Relaxed structures from a DFT study of an O vacancy holding one H in amorphous In-Sb oxide (In:Sb = 5:1)

They can include metastable forms and reference structures, such as a clean host or a free molecule. Learned potentials proposed many of the starting structures, and made any amorphous part.

A periodic cell (In50O100Sb10), relaxed in r2SCAN:
160
Lattice="12.938 0 0 0 12.938 0 0 0 12.938" pbc="T T T"
In 7.557 0.153 0.106
O 3.012 7.383 0.054
In 4.459 12.015 0.124
O 0.674 0.464 0.259
Sb 10.886 4.44 0.39
O 10.213 9.193 0.417
O 8.466 11.232 0.513
In 11.78 1.423 0.598
In 3.275 5.037 0.583
O 7.319 8.889 0.781
O 2.136 10.935 0.877
O 5.571 2.859 1.092
In 3.06 9.158 1.105
In 10.772 11.221 1.093
O 3.404 0.554 1.217
O 2.57 3.128 1.233
In 0.119 6.772 1.199
O 12.35 3.429 1.262
In 5.792 7.474 1.287
O 11.183 6.05 1.444
O 7.556 6.142 1.39
In 7.585 3.149 1.621
O 6.04 11.976 1.686
O 9.539 3.972 1.794
O 4.739 5.742 1.866
O 8.112 1.094 1.981
O 1.567 5.551 2.016
In 1.63 12.625 2.037
O 1.267 8.296 2.198
In 7.477 10.379 2.291
In 4.156 2.206 2.438
O 4.574 8.773 2.378
O 12.407 11.546 2.492
O 10.893 1.172 2.551
In 0.95 3.538 2.697
O 9.477 11.545 2.919
In 8.452 6.866 3.147
O 0.993 1.406 3.171
O 8.758 8.876 3.291
O 6.758 4.098 3.38
In 0.462 9.836 3.354
Sb 9.231 0.605 3.509
Sb 5.267 5.394 3.73
In 1.982 6.811 3.735
O 6.401 7.045 3.704
O 1.899 11.294 3.679
O 3.905 3.941 3.805
In 10.263 3.983 3.759
In 12.322 0.299 3.931
In 5.738 12.292 3.91
O 6.314 10.276 4.016
O 4.771 1.161 4.06
O 12.224 3.551 4.191
O 8.937 2.455 4.297
O 11.691 9.143 4.316
O 3.937 6.782 4.354
In 5.008 8.729 4.5
In 9.838 10.103 4.507
O 7.745 12.836 4.525
O 1.503 4.915 4.564
O 9.151 5.558 4.568
O 12.129 6.31 4.58
O 10.526 0.225 4.934
O 1.168 8.334 4.926
In 7.21 3.348 5.328
O 5.676 4.933 5.619
O 3.52 10.025 5.644
Sb 12.763 4.77 5.688
In 2.029 11.573 5.712
In 3.114 4.207 5.79
Sb 12.374 7.901 5.761
O 0.041 12.537 5.887
O 2.592 0.57 5.988
O 5.499 12.218 6.034
In 4.56 1.097 6.38
O 9.911 10.761 6.381
O 11.002 4.373 6.488
O 10.529 7.74 6.456
In 7.431 0.009 6.633
O 6.499 1.932 6.614
O 1.008 3.53 6.608
In 9.414 5.914 6.731
O 5.141 8.368 6.714
In 0.932 1.46 6.759
O 3.374 5.906 6.916
O 0.269 6.335 6.901
O 8.399 3.929 7.002
In 10.922 12.545 6.983
O 3.774 2.872 7.139
O 12.61 9.36 7.062
In 5.394 6.336 7.236
O 9.214 0.799 7.377
In 10.051 2.668 7.5
Sb 3.767 9.539 7.507
O 11.892 1.554 7.574
O 7.449 6.316 7.576
O 2.291 11.01 7.785
In 10.599 9.384 7.963
O 2.324 8.388 8.082
In 1.971 6.275 8.291
O 7.014 12.082 8.482
O 8.639 9.291 8.588
O 4.342 0.673 8.791
O 1.619 1.352 8.805
In 7.274 4.067 8.837
O 10.654 11.471 8.815
O 9.793 6.324 8.854
In 0.767 9.693 8.908
O 5.185 4.948 8.961
O 4.454 10.281 9.131
In 3.491 2.732 9.166
In 8.025 7.479 9.267
In 2.664 12.47 9.333
O 12.248 4.004 9.413
O 2.103 4.364 9.373
O 9.312 3.317 9.481
O 5.844 7.66 9.488
In 8.527 11.195 9.514
In 12.698 1.896 9.585
O 11.892 8.901 9.644
In 6.192 0.436 9.847
O 6.351 2.537 9.915
O 0.601 11.638 9.924
O 0.742 6.54 10.009
In 10.507 4.979 10.167
O 11.067 0.984 10.282
O 3.448 6.89 10.275
O 7.223 5.539 10.516
Sb 5.252 6.082 10.587
Sb 0.691 4.556 10.716
O 1.86 9.251 10.83
In 5.283 9.272 10.803
In 11.352 11.961 10.805
O 8.206 0.085 10.862
In 9.287 1.867 11.055
O 7.125 10.23 11.062
O 9.803 10.438 11.084
O 3.686 2.432 11.211
O 0.758 2.71 11.348
O 8.813 7.917 11.348
Sb 1.893 7.393 11.405
O 2.865 12.527 11.45
In 11.453 8.881 11.629
O 12.047 5.168 11.789
In 5.641 2.717 11.936
In 1.327 11.146 11.907
O 5.713 0.363 11.96
O 4.827 4.794 11.974
O 9.533 5.09 12.066
O 1.754 5.425 12.102
O 5.851 7.324 12.07
O 10.69 2.768 12.347
Sb 8.501 9.621 12.32
O 12.276 10.724 12.322
In 7.945 6.327 12.356
O 0.211 7.827 12.402
In 2.293 1.612 12.474
O 7.749 2.363 12.52
O 4.382 10.015 12.499
O 10.589 12.848 12.764

A periodic cell (HIn50O99Sb10, charge +1), relaxed in r2SCAN:
160
Lattice="12.938 0 0 0 12.938 0 0 0 12.938" pbc="T T T"
In 7.575 0.149 0.093
O 3.012 7.379 0.076
In 4.456 12.023 0.123
O 0.678 0.468 0.247
Sb 10.898 4.432 0.357
O 10.213 9.173 0.407
O 8.442 11.203 0.497
In 11.771 1.405 0.566
In 3.254 5.059 0.621
O 7.337 8.831 0.788
O 2.151 10.952 0.866
O 5.593 2.875 1.136
In 3.069 9.171 1.105
In 10.763 11.205 1.079
O 3.416 0.578 1.221
In 0.098 6.794 1.232
O 2.587 3.144 1.286
O 12.338 3.412 1.252
In 5.778 7.445 1.29
O 7.53 6.074 1.396
O 11.179 6.019 1.459
In 7.593 3.165 1.63
O 6.032 11.971 1.692
O 9.539 3.966 1.756
O 4.733 5.72 1.936
O 8.126 1.098 1.959
O 1.549 5.557 2.031
In 1.639 12.638 2.023
O 1.272 8.307 2.207
In 7.451 10.358 2.27
O 4.597 8.787 2.369
O 10.921 1.119 2.517
In 4.163 2.225 2.471
O 12.39 11.517 2.475
In 0.927 3.528 2.69
O 9.434 11.533 2.905
In 8.462 6.886 3.111
O 0.993 1.402 3.173
O 8.764 8.884 3.268
In 0.453 9.84 3.362
Sb 9.26 0.575 3.466
O 6.762 4.087 3.519
In 10.303 4.051 3.692
In 1.985 6.828 3.745
O 6.42 7.069 3.706
O 1.878 11.318 3.671
Sb 5.271 5.438 3.799
In 12.336 0.265 3.917
In 5.752 12.313 3.895
O 3.98 3.948 3.962
O 6.341 10.299 4.032
O 4.818 1.197 4.083
O 9.054 2.446 4.226
O 12.228 3.562 4.187
O 11.676 9.151 4.327
O 3.937 6.839 4.377
O 7.725 0.024 4.521
O 9.184 5.593 4.53
In 5.011 8.771 4.498
In 9.822 10.107 4.505
O 1.494 4.934 4.572
O 12.116 6.316 4.583
O 10.531 0.148 4.9
O 1.153 8.342 4.932
In 7.337 3.07 5.257
H 5.685 5.241 5.55
O 3.508 10.051 5.626
Sb 12.748 4.781 5.687
In 2.043 11.616 5.694
In 2.996 4.165 5.848
Sb 12.359 7.909 5.764
O 0.041 12.529 5.888
O 2.589 0.628 5.968
O 5.489 12.209 6.024
In 4.56 1.092 6.409
O 9.846 10.754 6.388
O 11.005 4.374 6.499
O 10.518 7.723 6.464
O 0.988 3.517 6.604
In 7.43 12.871 6.641
O 6.511 1.899 6.666
In 9.399 5.886 6.692
O 5.144 8.435 6.726
In 0.896 1.439 6.769
O 8.386 3.895 6.921
O 3.421 5.894 6.915
O 0.284 6.337 6.896
In 10.902 12.527 6.973
O 3.901 2.936 7.147
O 12.589 9.363 7.069
O 9.202 0.796 7.326
In 5.333 6.482 7.447
In 10.052 2.659 7.494
Sb 3.753 9.601 7.499
O 11.873 1.535 7.58
O 7.375 6.195 7.592
O 2.294 11.048 7.772
In 10.576 9.37 7.964
O 2.336 8.409 8.072
In 1.977 6.3 8.283
O 6.993 12.056 8.495
O 8.611 9.242 8.583
O 4.343 0.691 8.781
O 1.623 1.376 8.793
In 7.256 4.064 8.794
O 9.749 6.274 8.814
O 10.623 11.456 8.807
In 0.757 9.697 8.91
O 5.119 4.923 9.024
O 4.444 10.295 9.141
In 3.575 2.792 9.177
O 2.114 4.38 9.348
In 8.021 7.432 9.283
In 2.653 12.506 9.338
O 9.29 3.315 9.449
O 12.257 3.996 9.402
O 5.817 7.612 9.458
In 8.498 11.152 9.518
In 12.703 1.887 9.595
O 11.883 8.89 9.639
In 6.191 0.445 9.845
O 6.316 2.554 9.901
O 0.6 11.641 9.914
O 0.751 6.546 10.007
In 10.512 4.963 10.141
O 11.06 0.979 10.273
O 3.454 6.91 10.299
O 7.201 5.528 10.526
Sb 5.233 6.057 10.642
Sb 0.705 4.559 10.699
O 8.198 0.083 10.848
O 1.845 9.248 10.84
In 5.256 9.26 10.794
In 11.324 11.952 10.791
In 9.277 1.869 11.036
O 7.114 10.183 11.055
O 9.787 10.412 11.076
O 3.698 2.458 11.226
O 0.773 2.717 11.345
O 8.805 7.881 11.346
Sb 1.886 7.392 11.422
O 2.861 12.546 11.45
In 11.461 8.875 11.625
O 12.055 5.17 11.77
In 1.32 11.16 11.903
O 5.719 0.371 11.964
In 5.65 2.713 11.963
O 9.545 5.088 12.038
O 4.836 4.798 12.053
O 1.768 5.419 12.093
O 5.839 7.338 12.064
O 10.699 2.762 12.312
Sb 8.495 9.587 12.316
O 12.267 10.729 12.307
In 7.946 6.296 12.367
O 0.205 7.816 12.417
In 2.303 1.622 12.473
O 7.748 2.375 12.51
O 4.383 10.02 12.496
O 10.557 12.834 12.751

A periodic cell (HIn50O99Sb10, charge +1), relaxed in HSE06:
160
Lattice="12.938 0 0 0 12.938 0 0 0 12.938" pbc="T T T"
In 7.561 0.148 0.094
O 2.975 7.383 0.075
In 4.469 12.03 0.109
O 0.684 0.493 0.276
Sb 10.909 4.423 0.364
O 10.209 9.195 0.384
O 8.449 11.22 0.491
In 11.767 1.394 0.574
In 3.259 5.058 0.62
O 7.318 8.884 0.773
O 2.112 10.926 0.88
O 5.607 2.86 1.132
In 3.068 9.169 1.089
In 10.751 11.207 1.073
O 3.413 0.566 1.195
In 0.133 6.776 1.198
O 2.595 3.145 1.29
O 12.329 3.389 1.253
In 5.792 7.455 1.295
O 7.557 6.165 1.409
O 11.233 5.99 1.455
In 7.605 3.128 1.637
O 6.045 11.982 1.673
O 9.532 3.985 1.752
O 4.747 5.714 1.927
O 8.138 1.087 1.963
O 1.552 5.539 2.03
In 1.656 12.638 2.02
O 1.262 8.29 2.203
In 7.461 10.373 2.27
In 4.165 2.223 2.443
O 4.571 8.755 2.358
O 10.915 1.082 2.514
O 12.341 11.464 2.48
In 0.916 3.507 2.676
O 9.419 11.532 2.909
O 0.967 1.382 3.168
In 8.43 6.901 3.173
O 8.746 8.892 3.3
In 0.435 9.812 3.347
Sb 9.261 0.575 3.47
O 6.764 4.107 3.502
In 10.302 4.07 3.677
In 1.973 6.815 3.737
O 6.394 7.067 3.726
O 1.793 11.334 3.691
Sb 5.26 5.435 3.79
In 12.334 0.21 3.9
In 5.765 12.313 3.888
O 4.691 1.111 4.027
O 3.999 3.934 3.978
O 6.288 10.296 3.987
O 9.06 2.459 4.207
O 12.221 3.599 4.168
O 11.68 9.132 4.345
O 3.922 6.823 4.356
O 7.731 0.02 4.51
In 4.989 8.762 4.488
In 9.848 10.117 4.488
O 1.494 4.937 4.58
O 9.17 5.58 4.552
O 12.102 6.312 4.612
O 10.532 0.144 4.884
O 1.14 8.317 4.919
In 7.401 3.183 5.262
H 5.692 5.233 5.529
O 3.505 10.057 5.637
Sb 12.748 4.78 5.681
In 2.02 11.602 5.706
Sb 12.366 7.898 5.775
In 3 4.181 5.852
O 0.024 12.545 5.891
O 2.567 0.59 6.025
O 5.504 12.265 6.01
In 4.536 1.129 6.307
O 9.916 10.742 6.368
O 6.471 1.962 6.545
O 11.016 4.377 6.509
O 10.547 7.708 6.504
In 7.403 0.029 6.63
O 0.975 3.498 6.567
In 9.42 5.899 6.725
O 5.109 8.42 6.717
In 0.877 1.433 6.771
O 3.46 5.872 6.944
O 0.305 6.321 6.886
O 8.392 3.922 6.979
In 10.88 12.547 6.962
O 3.831 2.9 7.149
O 12.609 9.333 7.08
O 9.203 0.848 7.27
In 10.067 2.683 7.52
In 5.363 6.498 7.471
Sb 3.736 9.582 7.496
O 11.866 1.538 7.6
O 7.404 6.261 7.58
O 2.294 11.021 7.776
In 10.592 9.396 7.958
O 2.337 8.391 8.079
In 1.986 6.284 8.272
O 7.036 12.131 8.489
O 8.638 9.262 8.589
O 4.327 0.677 8.825
O 1.595 1.352 8.801
O 10.609 11.486 8.801
In 7.283 4.092 8.856
O 9.735 6.252 8.853
In 0.759 9.677 8.917
O 5.195 4.963 9.03
O 4.457 10.257 9.117
In 3.466 2.703 9.167
O 2.11 4.366 9.343
In 8.039 7.459 9.285
In 2.643 12.479 9.334
O 12.266 3.996 9.416
O 9.317 3.313 9.477
O 5.844 7.622 9.491
In 8.495 11.166 9.512
In 12.689 1.894 9.602
O 11.876 8.909 9.643
In 6.187 0.461 9.853
O 6.39 2.55 9.932
O 0.621 11.609 9.91
O 0.776 6.525 10
In 10.53 4.959 10.164
O 11.075 0.979 10.307
O 3.472 6.895 10.315
O 7.214 5.54 10.572
Sb 0.718 4.551 10.698
Sb 5.254 6.068 10.658
O 1.843 9.223 10.838
In 5.268 9.269 10.796
In 11.321 11.949 10.787
O 8.199 0.089 10.867
In 9.275 1.861 11.051
O 7.113 10.2 11.051
O 9.778 10.427 11.07
O 3.702 2.445 11.22
O 0.797 2.714 11.323
Sb 1.892 7.377 11.409
O 8.777 7.908 11.353
O 2.843 12.532 11.447
In 11.47 8.894 11.625
O 12.075 5.127 11.775
In 1.331 11.133 11.897
O 5.719 0.372 11.96
In 5.652 2.721 11.956
O 4.829 4.796 12.041
O 9.581 5.125 12.057
O 1.779 5.412 12.083
O 5.826 7.34 12.083
O 10.677 2.757 12.34
Sb 8.491 9.613 12.31
O 12.277 10.733 12.282
In 7.977 6.319 12.385
O 0.197 7.787 12.385
In 2.306 1.605 12.462
O 7.746 2.363 12.527
O 4.36 10.04 12.475
O 10.587 12.821 12.751

A periodic cell (In50O100Sb10), relaxed in HSE06:
160
Lattice="12.938 0 0 0 12.938 0 0 0 12.938" pbc="T T T"
In 7.527 0.147 0.123
O 2.983 7.381 0.052
In 4.451 12.016 0.119
O 0.675 0.493 0.296
Sb 10.898 4.435 0.395
O 10.216 9.214 0.399
O 8.47 11.243 0.512
In 11.772 1.416 0.61
In 3.28 5.035 0.577
O 7.314 8.923 0.771
O 2.131 10.921 0.885
O 5.578 2.84 1.096
In 3.066 9.15 1.09
In 10.76 11.226 1.09
O 3.396 0.548 1.204
O 2.576 3.133 1.245
In 0.151 6.766 1.169
O 12.343 3.412 1.263
In 5.813 7.467 1.299
O 11.235 6.028 1.435
O 7.594 6.207 1.396
In 7.592 3.127 1.627
O 6.049 11.986 1.67
O 9.54 3.98 1.786
O 4.751 5.722 1.859
O 8.117 1.092 1.993
O 1.566 5.538 2.014
In 1.638 12.624 2.037
O 1.263 8.287 2.193
In 7.481 10.385 2.288
In 4.152 2.208 2.424
O 4.56 8.742 2.363
O 10.885 1.138 2.55
O 12.37 11.499 2.493
In 0.932 3.524 2.691
O 9.46 11.548 2.926
O 0.966 1.391 3.173
In 8.427 6.886 3.19
O 8.744 8.887 3.323
In 0.45 9.81 3.347
O 6.759 4.105 3.369
Sb 9.231 0.609 3.516
In 10.252 4.002 3.744
Sb 5.263 5.389 3.724
In 1.975 6.792 3.727
O 6.378 7.045 3.69
O 1.823 11.311 3.7
O 3.932 3.926 3.84
In 12.317 0.249 3.915
In 5.754 12.296 3.907
O 4.676 1.093 4.017
O 6.267 10.278 3.973
O 12.205 3.588 4.177
O 8.947 2.468 4.294
O 3.927 6.767 4.33
O 11.698 9.131 4.339
In 4.988 8.726 4.487
In 9.864 10.115 4.493
O 7.746 12.852 4.525
O 1.495 4.909 4.566
O 9.142 5.558 4.573
O 12.113 6.31 4.611
O 10.527 0.219 4.919
O 1.158 8.303 4.91
In 7.246 3.414 5.335
O 5.719 4.969 5.597
Sb 12.75 4.77 5.683
O 3.51 10.037 5.651
In 2.015 11.573 5.724
In 3.097 4.208 5.801
Sb 12.385 7.891 5.775
O 0.025 12.556 5.889
O 2.572 0.552 6.04
O 5.507 12.263 6.022
In 4.537 1.126 6.3
O 9.969 10.762 6.362
O 6.467 1.968 6.524
O 10.993 4.385 6.495
O 10.57 7.732 6.504
In 7.404 0.073 6.63
O 0.979 3.509 6.575
In 9.412 5.945 6.743
O 5.099 8.358 6.692
In 0.899 1.451 6.758
O 3.419 5.876 6.937
O 0.296 6.317 6.889
In 10.894 12.575 6.975
O 3.744 2.856 7.141
O 8.362 3.977 7.075
O 12.637 9.338 7.07
In 5.45 6.345 7.211
O 9.204 0.854 7.32
In 10.042 2.704 7.512
O 7.496 6.538 7.451
Sb 3.752 9.525 7.498
O 11.867 1.567 7.589
O 2.293 10.988 7.79
In 10.621 9.423 7.954
O 2.331 8.37 8.085
In 1.993 6.258 8.276
O 7.051 12.144 8.487
O 8.681 9.33 8.609
O 4.312 0.652 8.832
O 1.578 1.328 8.804
O 10.646 11.509 8.809
In 7.294 4.032 8.929
O 5.293 5.007 8.942
O 9.744 6.271 8.885
In 0.775 9.667 8.912
O 4.473 10.239 9.103
In 3.415 2.658 9.162
In 8.043 7.517 9.239
In 2.634 12.453 9.332
O 12.252 4.009 9.42
O 2.101 4.347 9.363
O 9.327 3.285 9.518
O 5.891 7.672 9.537
In 8.532 11.218 9.524
In 12.675 1.911 9.584
O 11.889 8.922 9.648
In 6.167 0.425 9.863
O 6.347 2.513 9.945
O 0.618 11.597 9.923
O 0.777 6.52 9.996
In 10.511 4.962 10.188
O 11.09 0.975 10.323
O 3.478 6.874 10.289
O 7.239 5.527 10.555
Sb 5.287 6.089 10.598
Sb 0.702 4.55 10.707
O 1.867 9.22 10.826
In 5.301 9.283 10.802
In 11.371 11.95 10.799
O 8.194 0.086 10.886
In 9.298 1.833 11.09
O 7.13 10.246 11.068
O 9.804 10.459 11.091
O 3.674 2.415 11.213
O 0.774 2.709 11.322
O 8.797 7.945 11.349
Sb 1.908 7.372 11.389
O 2.838 12.512 11.449
In 11.466 8.898 11.63
O 12.065 5.128 11.786
In 5.624 2.709 11.945
O 4.817 4.784 11.947
In 1.347 11.104 11.901
O 5.701 0.351 11.962
O 9.566 5.12 12.084
O 1.769 5.414 12.085
O 5.855 7.304 12.097
Sb 8.504 9.641 12.318
O 12.296 10.724 12.306
O 10.675 2.764 12.373
In 7.975 6.352 12.362
O 0.212 7.797 12.367
In 2.284 1.603 12.473
O 7.739 2.343 12.536
O 4.366 10.027 12.475
O 10.619 12.836 12.766

A periodic cell (HIn50O99Sb10, net moment 1 μB), relaxed in r2SCAN:
160
Lattice="12.938 0 0 0 12.938 0 0 0 12.938" pbc="T T T"
In 8.004 0.195 0.024
O 3.015 7.423 0.143
O 0.671 0.406 0.201
In 4.607 12.041 0.209
Sb 10.917 4.362 0.318
O 10.085 8.975 0.435
In 3.29 4.961 0.538
O 8.288 11.036 0.482
In 11.742 1.35 0.601
O 7.306 8.582 0.86
O 2.626 3.028 0.995
O 5.627 2.949 1.113
O 12.432 3.407 1.117
O 1.994 10.867 1.064
In 10.567 11.073 1.106
O 7.638 5.683 1.158
In 3.118 9.18 1.23
In 5.862 7.022 1.347
O 3.558 0.54 1.359
O 10.978 6.122 1.415
In 7.661 3.314 1.536
In 0.021 6.742 1.578
O 9.703 3.851 1.817
O 5.9 11.76 1.931
O 8.156 1.186 1.989
O 1.582 5.472 1.96
In 1.74 12.731 2.03
O 4.385 5.804 2.087
In 7.406 10.223 2.3
O 1.301 8.228 2.359
O 12.169 11.357 2.383
In 4.235 2.299 2.498
In 9.014 7.035 2.465
O 11.024 1.092 2.579
In 1.114 3.414 2.587
O 4.098 8.484 2.933
O 9.202 11.636 2.869
O 0.827 1.35 3.068
O 9.03 9 3.095
O 6.935 7.102 3.199
In 2.816 6.753 3.251
In 0.417 9.861 3.269
Sb 9.348 0.631 3.456
O 6.973 3.967 3.538
O 2.959 3.386 3.726
In 10.341 4.116 3.838
O 12.448 4.166 3.813
O 1.438 11.619 3.793
In 5.87 12.405 3.93
In 12.422 12.921 3.932
O 5.282 1.499 4.152
O 6.504 10.305 4.189
O 9.106 5.828 4.287
O 9.295 2.408 4.442
Sb 6.714 5.705 4.532
O 12.274 6.817 4.451
O 11.626 9.534 4.498
In 9.723 10.322 4.547
O 7.756 0.333 4.605
O 1.872 5.756 4.784
In 5.045 9.019 4.833
O 10.546 12.762 4.826
In 7.139 2.466 5.054
O 5.115 6.889 5.063
O 1.145 9.118 5.199
H 5.288 4.484 5.351
Sb 0.028 5.202 5.407
In 3.182 4.253 5.633
Sb 12.421 8.277 5.817
O 3.567 10.26 5.87
In 1.735 11.365 5.854
O 2.616 0.347 6.024
O 11.076 4.596 6.031
O 5.675 12.298 6.022
O 12.901 12.593 6.068
O 1.027 3.728 6.222
O 9.293 10.993 6.418
O 10.562 7.892 6.47
In 4.54 0.992 6.608
In 9.461 6.014 6.564
In 1.112 1.623 6.675
O 8.426 4.005 6.717
In 7.694 12.44 6.654
O 6.382 2.159 6.949
O 0.225 6.586 6.886
O 3.44 2.743 7.043
O 5.202 8.744 7.049
In 10.915 12.571 7.019
O 3.457 5.833 7.054
In 10.074 2.759 7.169
O 7.373 6.49 7.179
O 9.211 0.859 7.265
In 5.296 6.657 7.283
O 12.468 9.592 7.306
O 11.915 1.736 7.444
Sb 3.7 9.725 7.752
O 2.203 11.07 8.006
In 1.907 6.356 8.247
O 2.292 8.461 8.187
In 10.539 9.262 8.175
In 7.125 3.623 8.422
O 6.943 11.95 8.53
O 8.555 9.187 8.616
O 9.754 6.334 8.699
O 4.331 0.655 8.821
O 1.569 1.4 8.782
O 10.552 11.4 8.805
O 5.065 4.646 8.972
In 3.501 2.896 9.111
In 7.922 7.325 9.139
In 0.712 9.731 9.115
O 9.333 3.303 9.229
O 2.047 4.441 9.307
O 12.233 4.063 9.357
O 5.748 7.471 9.376
In 12.612 1.929 9.491
O 4.33 10.315 9.46
In 2.576 12.584 9.472
In 8.417 11.047 9.595
O 11.855 8.842 9.809
In 6.178 0.34 9.886
O 6.613 2.374 9.999
In 10.45 4.964 10.022
O 0.74 6.595 10.051
O 0.519 11.686 10.102
O 11.058 0.927 10.269
O 7.178 5.429 10.267
O 3.481 6.981 10.404
Sb 5.198 5.904 10.507
Sb 0.664 4.587 10.686
O 8.3 0.03 10.788
In 9.231 1.948 10.835
In 11.219 11.902 10.816
In 5.117 9.056 10.959
O 1.744 9.258 11.028
O 3.78 2.331 11.099
O 6.996 10.009 11.079
O 9.702 10.321 11.137
O 0.768 2.717 11.237
O 8.725 7.753 11.277
Sb 1.839 7.375 11.542
O 2.875 12.519 11.583
O 12.032 5.17 11.759
In 11.482 8.755 11.792
O 9.56 4.967 11.942
In 5.706 2.605 11.961
O 4.884 4.689 11.984
O 1.826 5.388 12.037
O 5.823 7.168 12.026
O 5.909 0.303 12.058
In 7.865 6.074 12.123
In 1.198 11.245 12.098
O 10.682 2.672 12.286
Sb 8.389 9.402 12.303
In 2.287 1.629 12.364
O 12.114 10.706 12.381
O 7.84 2.388 12.485
O 0.171 7.681 12.63
O 4.47 9.992 12.741
O 10.328 12.815 12.877

A periodic cell (HIn50O99Sb10, net moment 1 μB), relaxed in HSE06:
160
Lattice="12.938 0 0 0 12.938 0 0 0 12.938" pbc="T T T"
In 8.001 0.192 0.008
O 0.677 0.423 0.213
O 2.956 7.478 0.153
In 4.611 12.044 0.212
Sb 10.943 4.357 0.328
O 10.091 9.038 0.428
In 3.274 4.977 0.532
O 8.262 11.048 0.489
In 11.745 1.341 0.603
O 7.306 8.594 0.849
O 2.634 3.042 0.991
O 2.024 10.889 1.037
O 5.646 2.96 1.096
O 12.431 3.388 1.138
O 7.692 5.683 1.122
In 10.572 11.104 1.101
O 3.546 0.544 1.341
In 5.92 6.943 1.298
In 3.126 9.199 1.255
O 11 6.109 1.39
In 7.684 3.287 1.522
In 0.028 6.742 1.477
O 9.714 3.855 1.808
O 1.554 5.467 1.942
O 5.877 11.739 1.935
O 8.17 1.169 1.97
O 4.338 5.893 2.043
In 1.744 12.72 2.029
O 1.212 8.228 2.34
In 7.386 10.208 2.296
O 12.155 11.322 2.406
In 4.235 2.306 2.46
In 9.002 7.004 2.508
O 11.017 1.061 2.563
In 1.114 3.406 2.597
O 9.212 11.619 2.877
O 0.833 1.331 3.07
O 3.921 8.532 3.052
O 8.984 8.968 3.112
In 2.723 6.774 3.233
O 6.921 7.032 3.168
In 0.384 9.836 3.319
Sb 9.347 0.615 3.443
O 6.977 3.968 3.514
O 2.975 3.386 3.716
In 10.338 4.089 3.84
O 12.439 4.132 3.834
O 1.429 11.598 3.795
In 5.862 12.385 3.921
In 12.417 12.909 3.911
O 5.295 1.477 4.063
O 6.441 10.28 4.163
O 9.136 5.802 4.287
O 9.255 2.396 4.392
Sb 6.72 5.684 4.544
O 12.242 6.785 4.503
O 11.593 9.497 4.534
In 9.703 10.291 4.533
O 7.754 0.308 4.573
O 1.838 5.72 4.764
O 10.557 12.8 4.816
In 5 9.005 4.856
In 7.089 2.419 4.963
O 5.195 6.894 5.096
O 1.11 9.078 5.21
H 5.385 4.505 5.345
Sb 0.006 5.176 5.417
In 3.133 4.23 5.636
Sb 12.403 8.242 5.839
O 3.554 10.275 5.91
In 1.765 11.412 5.851
O 11.084 4.57 6.05
O 5.677 12.344 6.007
O 2.608 0.394 6.058
O 12.898 12.596 6.056
O 1.017 3.691 6.209
O 9.263 11.018 6.369
O 10.566 7.856 6.517
In 9.467 5.992 6.597
In 7.688 12.463 6.641
In 4.542 0.997 6.66
In 1.046 1.598 6.687
O 8.476 4.024 6.797
O 6.414 2.168 6.887
O 0.231 6.549 6.888
O 3.457 5.83 7.022
In 10.894 12.555 6.987
O 3.541 2.793 7.072
O 5.133 8.71 7.058
O 9.219 0.855 7.241
In 10.074 2.744 7.215
O 7.381 6.485 7.21
In 5.306 6.636 7.3
O 12.46 9.542 7.325
O 11.902 1.725 7.48
Sb 3.67 9.711 7.772
O 2.196 11.071 8.016
In 1.908 6.348 8.216
O 2.274 8.455 8.201
In 10.549 9.241 8.201
In 7.123 3.602 8.397
O 6.97 11.989 8.531
O 8.574 9.188 8.629
O 9.756 6.318 8.735
O 4.331 0.637 8.829
O 1.558 1.404 8.769
O 10.547 11.398 8.775
O 5.083 4.716 8.976
In 3.532 2.938 9.128
In 7.931 7.327 9.135
In 0.704 9.734 9.116
O 9.358 3.26 9.275
O 2.059 4.457 9.307
O 12.254 4.07 9.381
O 5.78 7.486 9.4
In 12.628 1.943 9.512
O 4.335 10.289 9.454
In 2.562 12.603 9.461
In 8.411 11.046 9.589
O 11.848 8.877 9.834
In 6.181 0.352 9.893
O 6.513 2.4 9.954
In 10.463 4.937 10.022
O 0.781 6.599 10.039
O 0.513 11.678 10.095
O 11.114 0.914 10.317
O 7.19 5.446 10.302
Sb 5.232 5.934 10.527
O 3.532 7.04 10.453
Sb 0.69 4.606 10.689
O 8.293 0.058 10.78
In 11.248 11.876 10.77
In 9.292 1.92 10.873
In 5.123 9.062 10.969
O 1.737 9.276 11.01
O 3.781 2.341 11.1
O 7.001 10.009 11.083
O 9.685 10.366 11.14
O 0.806 2.741 11.226
O 8.754 7.793 11.291
Sb 1.855 7.407 11.518
O 2.852 12.542 11.559
O 12.08 5.143 11.787
In 11.482 8.795 11.805
O 9.615 4.973 11.939
In 5.706 2.626 11.951
O 4.866 4.708 11.97
O 1.853 5.425 12.016
O 5.851 7.17 12.039
O 5.904 0.302 12.054
In 7.942 6.098 12.106
In 1.207 11.257 12.087
O 10.699 2.674 12.308
Sb 8.389 9.429 12.311
In 2.292 1.636 12.366
O 12.123 10.74 12.37
O 7.838 2.382 12.462
O 0.162 7.688 12.565
O 4.465 10.002 12.745
O 10.312 12.829 12.89
